## HfSe2, atomically thin sheet, on the lattice of NbSe2
PBEsol results
mean distance to the closest neighbouring atom: 2.608 Å
geometric thickness (center to center of the outermost atoms): 3.410 Å
mean bond length between the Hf site and its 6 nearest neighbours: 2.608 Å

## HfGe3O8 [C2/m, No. 12], on the lattice of TiGe3O8
PBEsol results
mean distance to the closest neighbouring atom: 1.881 Å
mean bond length between the Hf site and its 6 nearest neighbours: 2.018 Å

## NbMoS3Se, atomically thin sheet, +0.5% biaxial strain in its plane
PBEsol results
mean distance to the closest neighbouring atom: 2.434 Å
geometric thickness (center to center of the outermost atoms): 3.247 Å
smallest first-neighbour distance of molybdenum: 2.401 Å
maximum distance from Mo to its first-shell neighbors: 2.542 Å

## orthorhombic NaBF4, +1.2% shear strain between [010] and [001]
PBEsol results
mean distance to the closest neighbouring atom: 1.558 Å
smallest first-neighbour distance of boron: 1.404 Å
maximum distance from B to its first-shell neighbors: 1.408 Å

## MgZnO2 [R-3m, No. 166], +4.5% uniaxial strain along [0001], other dimensions held
PBE results
mean distance to the closest neighbouring atom: 2.166 Å
smallest first-neighbour distance of magnesium: 2.152 Å
maximum distance from Mg to its first-shell neighbors: 2.152 Å

## HfCrN2 [P-3m1, No. 164], on the lattice of HfMoN2
PBE results
mean distance to the closest neighbouring atom: 2.197 Å
mean bond length between the Cr site and its 6 nearest neighbours: 2.149 Å

## Mg2CdIn2SiO8 [Cm, No. 8], +1.6% biaxial strain in the (001) plane, other dimensions held
r2SCAN results
mean distance to the closest neighbouring atom: 1.944 Å
smallest first-neighbour distance of silicon: 1.656 Å
maximum distance from Si to its first-shell neighbors: 1.811 Å

## Ir3Rh [C2/m], +2.25% shear strain between [100] and [010]
PBEsol results
mean distance to the closest neighbouring atom: 2.674 Å
smallest first-neighbour distance of rhodium: 2.689 Å
maximum distance from Rh to its first-shell neighbors: 2.737 Å

## Co3InN [Pm-3m], +2% uniaxial strain along [111], other dimensions held
PBE results
mean distance to the closest neighbouring atom: 2.096 Å
smallest first-neighbour distance of nitrogen: 1.939 Å
maximum distance from N to its first-shell neighbors: 1.939 Å

## CrTiRu2O8 [P2/m, No. 10], on the lattice of WTiRu2O8
PBEsol results
remark: doubtful
mean distance to the closest neighbouring atom: 1.939 Å
mean bond length between the Cr site and its 6 nearest neighbours: 1.915 Å

## ZnS [P63mc, No. 186], on the lattice of ZnSe
PBEsol results
mean distance to the closest neighbouring atom: 2.439 Å
mean bond length between the S site and its 4 nearest neighbours: 2.443 Å

## ScMnNi4In2 [R-3m, No. 166], +1.5% biaxial strain in the (0001) plane, other dimensions held
PBE results
mean distance to the closest neighbouring atom: 2.620 Å
smallest first-neighbour distance of nickel: 2.586 Å
maximum distance from Ni to its first-shell neighbors: 3.224 Å

## NbSSe [R3m, No. 160], on the lattice of ReSSe
PBE+D3(BJ) results
mean distance to the closest neighbouring atom: 2.470 Å
mean bond length between the Nb site and its 6 nearest neighbours: 2.494 Å

## CaZn2Pb2 [P4/nmm, No. 129], on the lattice of CaZn2Ge2
PBEsol results
mean distance to the closest neighbouring atom: 2.612 Å
average Pb-site bond length (first coordination sphere): 2.543 Å

## CrPSe4, atomically thin sheet, +3% biaxial strain in its plane
PBEsol results
mean distance to the closest neighbouring atom: 2.279 Å
geometric thickness (center to center of the outermost atoms): 3.673 Å
smallest first-neighbour distance of phosphorus: 2.203 Å
maximum distance from P to its first-shell neighbors: 2.305 Å

## Co2Ir2NiCu3 [P1, No. 1], +1.6% biaxial strain in the (001) plane, other dimensions held
PBE results
mean distance to the closest neighbouring atom: 2.526 Å
smallest first-neighbour distance of cobalt: 2.456 Å
maximum distance from Co to its first-shell neighbors: 2.767 Å

## GeTi3O8 [C222], on the lattice of HfTi3O8
PBEsol results
mean distance to the closest neighbouring atom: 1.950 Å
mean bond length between the Ge site and its 6 nearest neighbours: 1.940 Å

## Al3GaP4 [P-43m], +1.6% biaxial strain in the (111) plane, other dimensions held
PBE results
mean distance to the closest neighbouring atom: 2.397 Å
smallest first-neighbour distance of phosphorus: 2.394 Å
maximum distance from P to its first-shell neighbors: 2.422 Å

## β-Li3VO4, +1.6% uniaxial strain along [010], other dimensions held
PBE results
mean distance to the closest neighbouring atom: 1.825 Å
smallest first-neighbour distance of vanadium: 1.726 Å
maximum distance from V to its first-shell neighbors: 1.735 Å

## Ga2TeSe [R3m]
PBE+D3(BJ) results
mean distance to the closest neighbouring atom: 2.518 Å
length of lattice vector a: 3.941 Å
cell parameter along the c axis: 24.33 Å
mean bond length between the Ga site and its 4 nearest neighbours: 2.552 Å

## Pt4Ni4Pd3Si5 [Pm], +0.75% shear strain between [010] and [001]
PBEsol results
mean distance to the closest neighbouring atom: 2.339 Å
smallest first-neighbour distance of palladium: 2.378 Å
maximum distance from Pd to its first-shell neighbors: 2.982 Å

## Ga5P2As2Sb [Imm2], on the lattice of Al5P2As2Sb
PBEsol results
mean distance to the closest neighbouring atom: 2.445 Å
mean bond length between the Ga site and its 4 nearest neighbours: 2.464 Å

## Hf2ZrTiO8 [Pmm2, No. 25], +2% biaxial strain in the (001) plane, other dimensions held
PBE results
mean distance to the closest neighbouring atom: 1.968 Å
smallest first-neighbour distance of zirconium: 1.990 Å
maximum distance from Zr to its first-shell neighbors: 2.124 Å

## InAlAsSb [R3m], -3.6% biaxial strain in the (0001) plane, other dimensions held
PBE results
mean distance to the closest neighbouring atom: 2.533 Å
smallest first-neighbour distance of aluminum: 2.444 Å
maximum distance from Al to its first-shell neighbors: 2.622 Å

## Fe2Si3 [P-4c2, No. 116], +2.25% biaxial strain in the (001) plane, other dimensions held
PBEsol results
mean distance to the closest neighbouring atom: 2.233 Å
smallest first-neighbour distance of silicon: 2.216 Å
maximum distance from Si to its first-shell neighbors: 2.472 Å

## SrZrO3 [Pm-3m, No. 221], on the lattice of SrTiO3
PBEsol results
mean distance to the closest neighbouring atom: 2.109 Å
mean bond length between the Zr site and its 6 nearest neighbours: 1.948 Å

## Cd3Zn2S3Se2 [Cm], +2.25% uniaxial strain along [001], other dimensions held
r2SCAN results
mean distance to the closest neighbouring atom: 2.465 Å
smallest first-neighbour distance of selenium: 2.479 Å
maximum distance from Se to its first-shell neighbors: 2.687 Å

## GeSiO4 [P21, No. 4], +0.8% uniaxial strain along [001]
PBEsol results
remark: doubtful
mean distance to the closest neighbouring atom: 1.665 Å

## V2Ti2S7Se [P3m1], on the lattice of V2Sn2S7Se
PBE+D3(BJ) results
mean distance to the closest neighbouring atom: 2.437 Å
mean bond length between the Ti site and its 6 nearest neighbours: 2.446 Å

## VSn4S9Se [P3m1, No. 156], +2.4% biaxial strain in the (0001) plane, other dimensions held
PBE+D3(BJ) results
mean distance to the closest neighbouring atom: 2.569 Å
smallest first-neighbour distance of vanadium: 2.417 Å
maximum distance from V to its first-shell neighbors: 2.597 Å

## ZnHgS2 [P-4m2, No. 115], +1.5% uniaxial strain along [100], other dimensions held
PBEsol results
mean distance to the closest neighbouring atom: 2.396 Å
smallest first-neighbour distance of sulfur: 2.345 Å
maximum distance from S to its first-shell neighbors: 2.544 Å

## BaCaTi2O6 [Fm-3m, No. 225], +2.4% biaxial strain in the (001) plane, other dimensions held
PBEsol results
mean distance to the closest neighbouring atom: 2.148 Å
smallest first-neighbour distance of barium: 2.805 Å
maximum distance from Ba to its first-shell neighbors: 2.838 Å